compound & symmetry & case & theory & remark & result \\
\hline
gas-phase reaction WO2Et2 → WO2Et + Et & - & - & r²SCAN-D4//PBE0-D3(BJ) & - & bond dissociation enthalpy (BDE) at 298 K 291.4 kJ mol⁻¹ \\
aqueous half-reaction [Sn(C2O4)(OH)4]²⁻ + 2 H⁺ + 2 e⁻ ⇌ [Sn(C2O4)(OH)2]²⁻ + 2 H2O & - & ligand, in any protonation state: oxalate & ωB97M-V/SMD//B3LYP-D4 with 12 explicit outer waters & the method's mean absolute error on like measurements is 0.19 V & standard electrode potential vs SHE -0.06 V \\
monoclinic indium gallium zinc oxide (InGaZnO$_4$) & P2/m, no. 10 & Zn$_\text{Ga}$–Al$_\text{Ga}$, Ga and Zn ordered in rows, charge -1, atom: Zn with 5 O at 1.98 to 2.37 Å, part of the defect & r²SCAN ΔSCF & such values missed their lab check, which had only other elements & ΔBE(Zn 2p) vs. defect-free bulk -0.52 eV; initial-state component of the zinc 2p XPS chemical shift, referenced to the defect-free host -0.52 eV; screening contribution to the Zn 2p binding-energy shift with respect to the pristine crystal 0.00 eV \\
gas-phase bond fission of ZrI$_4$ yielding ZrI$_3$ + I & - & - & CCSD(T)//ωB97X-D3(BJ) & not checked against measurements & bond dissociation energy D_0 3.36 eV \\
self-trapped-hole peroxide state (q = +2) in a-In-Ga-Zn-O with In:Ga:Zn = 3:2:1 & - & on atoms within a few Å of an O site at the top of the valence band, originally bonded to Ga at 2.01 Å, In at 2.12 Å, In at 2.12 Å, Zn at 2.15 Å & DD-PBE0 & a learned potential made the glass; not checked against measurements, and a related check on crystals missed; one site in one model & E$_c$ − ε(0/+2) 2.09 eV; ε(0/+2) − E$_v$ 1.17 eV \\
the reaction Al(N(CH3)2)2(EtCp)* → Al(N(CH3)2)(EtCp)* + N(CH3)2* on Al/Co-terminated CoAl(110) & - & - & rev-vdW-DF2 & this method puts whole depositions too far uphill & reaction energy for separately adsorbed reactants and products 0.01 eV \\
non-crystalline In-Zn oxide of metal composition In:Zn = 1:3 & - & Zn atom (neighbours O at 1.89, 1.90 and 2.33 Å; H at 1.66 Å; nearest metal Zn at 2.60 Å; 1.66 Å from the defect) at an O vacancy holding one H (charge -1; as H on metal; the missing O was bonded to 1 In and 3 Zn; nearest metals Zn at 1.9 Å, Zn at 2.0 Å, Zn at 2.1 Å, In at 2.1 Å and Zn at 3.0 Å) & r²SCAN & not checked against measurements; a learned potential made the glass; it may ionize in a larger cell; metals trap two of the electrons, and in HSE06 such forms are almost never as stable as charge +1; without the cell's charged background, about 0.2 eV higher per unit of positive charge; with the core hole its sign may differ & initial-state chemical shift of the Zn 1s binding energy from its mean in the defect-free film 1.16 eV; Zn 1s binding energy shift in the initial-state approximation, relative to the same atom without the defect 0.29 eV \\
amorphous phase of In-Ga-Zn-O with 2:2:1 cation stoichiometry & - & In atom (bonded to 6 O; 2.68 Å from the defect) at interstitial H (charge +1; as a hydroxyl; nearest metals In at 2.6 Å, Ga at 2.6 Å, In at 2.7 Å, Ga at 2.7 Å and Ga at 3.0 Å) & HSE06 on r²SCAN geometries & such values missed their lab check, which had only other elements; a learned potential made the glass; the sign means little, as η is near 1 & ¹¹⁵In NMR quadrupolar coupling parameter C_Q -166 MHz \\